{"formula": "reaction Cu(cyclo[CH2CH2CHCHCH2CHCHCH])(hfac)* → Cu(hfac)* + cyclo[CH2CH2CHCHCH2CHCHCH]* on Cu(111)", "case": "hfac: hexafluoroacetylacetonate", "xc": "RPBE//rev-vdW-DF2", "remark": "no saddle, as the path falls straight to the products", "energy barrier of the proposed pathway from the adsorbed reactant [eV]": 0.05}
{"formula": "NiZnSb", "sg": "F-43m", "case": "r2SCAN structure", "xc": "PBEsol + Boltzmann transport with a constant mean free path", "remark": "not checked against measurements", "orbital contribution to the transverse MR ratio (3-axis avg., B·λ = 100 T·nm) [%]": 0.66, "orbital contribution to the transverse MR ratio (3-axis avg., B·λ = 1000 T·nm) [%]": 20, "orbital LMR at B × MFP = 100 T nm (mean of three axes) [%]": 0.69, "orbital LMR at B × MFP = 1000 T nm (mean of three axes) [%]": 17}
{"formula": "an O vacancy near the interface of amorphous Al2O3 on amorphous InGa3Zn2O8", "case": "3.0 Å into the amorphous Al2O3 from interface 1, at a site bonded to 3 Al, Fermi level at the VBM of amorphous InGa3Zn2O8, against O2 molecules", "xc": "DFT-r2SCAN", "remark": "one site in one model; not checked against measurements", "ΔEf, charge state +1 [eV]": 4.15, "ΔEf, charge state 0 [eV]": 6.05}
{"formula": "reaction Ti(N(CH3)2)* → Ti(CH3NCH2)* + H* on Si-terminated TiSi(210) (axes b < c < a)", "xc": "rev-vdW-DF2", "remark": "this method puts whole depositions too far uphill", "reaction energy with each species adsorbed separately [eV]": 0.21}
{"formula": "the reaction Al(MeCp)* → Al* + (MeCp)* on Al/Sc-terminated Al3Sc(111)", "xc": "rev-vdW-DF2", "remark": "this method puts whole depositions too far uphill", "reaction energy with each species adsorbed separately [eV]": -0.48}
{"formula": "reaction CpH* → (Cp)* + H* on Si-terminated PtSi(011) (axes b < a < c)", "xc": "rev-vdW-DF2", "remark": "this method missed its lab check; a much lower path may exist", "activation energy from the adsorbed reactant [eV]": 1.45, "energy of the activated complex relative to the reactant in the gas phase [eV]": -0.73}
{"formula": "substitutional S (on Ti) at the (101) twin interface in Strukturbericht C54 TiSi2", "case": "2.49 solute atoms per square nanometre, a-axis shortest, c-axis longest", "xc": "LAK + Landauer transport", "remark": "the same calculation in r2SCAN missed its lab check on pure metals' clean boundaries; the solute changed the boundary's structure; may not be converged", "solute-induced increase in specific grain boundary resistance [fΩ m²]": 0.473, "specific resistance [fΩ m²]": 1.44, "1 − T̄ (T̄ = mean electron transmission probability) [%]": 48.2, "G/A (Landauer) [×10¹⁵ S/m²]": 0.3352}
{"formula": "charge-compensated Sb-doped tetragonal Hf0.5Zr0.5O2 (P42/nmc) with Sb on 18.8% of cation sites and vacancies on 4.69% of O sites", "case": "unstressed, disorder represented by a single Hf13Zr13Sb6O61 quasirandom cell", "xc": "r²SCAN+rVV10", "remark": "not checked against measurements; the tetragonal cell is distorted, and is tetragonal only on average", "calculated E_gap (counting any defect levels) [eV]": 2.99}
{"formula": "silanol-terminated SiO2 (α-cristobalite, (101) face) with 4.9 single ≡Si–OH sites per nm²", "case": "surface O atom (bonded to Si, and to Hf of the adsorbate; 0.3 Å below the adsorbate-free surface's top heavy atom) beside reacted Hf(OEt)4 (turned into C8H21HfO4 (with H from the slab, on O)), surface coverage 0.61 nm⁻²", "xc": "HSE06 ΔSCF on r²SCAN+rVV10 geometries", "remark": "its lab check passed, but had no case like this; other products may be lower", "O 1s core-level binding energy (CLBE, from the surface's pre-adsorption vacuum level, aligned to one measured peak) [eV]": 535.92, "O 1s BE shift from the substrate signal [eV]": -2.03}
{"formula": "solid Hf(C8H14NO2)2(OiPr)2 (C8H14NO2 has SMILES CCN(CC)C(=O)C=C(C)[O-])", "case": "molecular solid in P21/c, primitive cell of 4 formula units, assumed to pack like the corresponding zirconium compound", "xc": "rev-vdW-DF2", "remark": "this method missed its lab check on differences between like compounds; this functional's sublimation energies depend on the pseudopotentials", "E_sub (no ZPE or thermal corrections) [kJ mol⁻¹]": 181.0, "heat of sublimation at 298 K (approximated as static energy − 2RT) [kJ mol⁻¹]": 176.0, "E_coh (relative to isolated molecules at the in-crystal geometry) [kJ mol⁻¹]": 196.5, "ΔE_relax (isolated molecule, crystal geometry → optimized geometry) [kJ mol⁻¹]": -15.5}
{"formula": "OH⁻-induced Si–O scission of Si(NH2)3-OSiH3 (SiON cluster model) in water", "case": "extra explicit waters: 3, etchant: 1 M, mechanism: associative", "xc": "B3LYP-D4/C-PCM", "remark": "this method missed its lab check", "Gibbs free energy increase at 25 °C between the two points that define the ωB97M-V barrier [kJ mol⁻¹]": 71.8}
{"formula": "In-Ga-Zn oxide (amorphous, 4:1:1 metal atomic ratio)", "case": "O atom (bonded to 2 In and 1 Ga at 1.84 to 2.06 Å), defect-free, melt-quenched sample 3", "xc": "LAK on r²SCAN geometries", "remark": "such values missed their lab check; a learned potential made the glass", "¹⁷O NMR quadrupolar coupling parameter C_Q [MHz]": 3.73}